{"compound": "CuIrRhZr", "space_group": "#47", "method": "r²SCAN", "reflectivity for light of wavelength 450 nm [%]": 61, "reflectivity for light of wavelength 550 nm [%]": 59, "reflectivity for light of wavelength 633 nm [%]": 58, "reflectivity for light of wavelength 650 nm [%]": 58}
{"compound": "Ni2Ti5Ge", "space_group": "#140", "method": "r²SCAN", "reflectivity for light of wavelength 450 nm [%]": 54, "reflectivity for light of wavelength 550 nm [%]": 49, "reflectivity for light of wavelength 633 nm [%]": 50, "reflectivity for light of wavelength 650 nm [%]": 50}
{"compound": "AuAgSr2As2", "space_group": "#187", "method": "r2SCAN+rVV10", "reflectivity for light of wavelength 450 nm [%]": 49, "reflectivity for light of wavelength 550 nm [%]": 47, "reflectivity for light of wavelength 633 nm [%]": 38, "reflectivity for light of wavelength 650 nm [%]": 37}
{"compound": "AgRhLa3", "space_group": "#63", "method": "r²SCAN", "reflectivity for light of wavelength 450 nm [%]": 47, "reflectivity for light of wavelength 550 nm [%]": 52, "reflectivity for light of wavelength 633 nm [%]": 59, "reflectivity for light of wavelength 650 nm [%]": 59}
{"compound": "ZnPd5Y6", "space_group": "#65", "method": "r²SCAN", "reflectivity for light of wavelength 450 nm [%]": 31, "reflectivity for light of wavelength 550 nm [%]": 45, "reflectivity for light of wavelength 633 nm [%]": 54, "reflectivity for light of wavelength 650 nm [%]": 55}
{"compound": "Ga5Zn3Ba2", "space_group": "#72", "method": "r²SCAN", "reflectivity for light of wavelength 450 nm [%]": 55, "reflectivity for light of wavelength 550 nm [%]": 55, "reflectivity for light of wavelength 633 nm [%]": 55, "reflectivity for light of wavelength 650 nm [%]": 55}
{"compound": "AuCa2Ge2Si", "space_group": "#69", "method": "r²SCAN", "reflectivity for light of wavelength 450 nm [%]": 48, "reflectivity for light of wavelength 550 nm [%]": 45, "reflectivity for light of wavelength 633 nm [%]": 40, "reflectivity for light of wavelength 650 nm [%]": 39}
{"compound": "Rh6Mo5V", "space_group": "#71", "method": "r²SCAN", "reflectivity for light of wavelength 450 nm [%]": 67, "reflectivity for light of wavelength 550 nm [%]": 66, "reflectivity for light of wavelength 633 nm [%]": 67, "reflectivity for light of wavelength 650 nm [%]": 67}
{"compound": "SnY4CSb", "space_group": "#63", "method": "r²SCAN", "reflectivity for light of wavelength 450 nm [%]": 38, "reflectivity for light of wavelength 550 nm [%]": 41, "reflectivity for light of wavelength 633 nm [%]": 39, "reflectivity for light of wavelength 650 nm [%]": 38}
{"compound": "ordered W1.5Mo1.5B2", "space_group": "#38", "method": "r²SCAN", "reflectivity for light of wavelength 450 nm [%]": 50, "reflectivity for light of wavelength 550 nm [%]": 61, "reflectivity for light of wavelength 633 nm [%]": 66, "reflectivity for light of wavelength 650 nm [%]": 67}
{"compound": "La4RuZn", "space_group": "F-43m", "method": "r²SCAN", "reflectivity for light of wavelength 450 nm [%]": 57, "reflectivity for light of wavelength 550 nm [%]": 61, "reflectivity for light of wavelength 633 nm [%]": 64, "reflectivity for light of wavelength 650 nm [%]": 64}
{"compound": "AuHf3N2", "space_group": "P63/mmc", "method": "r²SCAN", "reflectivity for light of wavelength 450 nm [%]": 47, "reflectivity for light of wavelength 550 nm [%]": 58, "reflectivity for light of wavelength 633 nm [%]": 62, "reflectivity for light of wavelength 650 nm [%]": 64}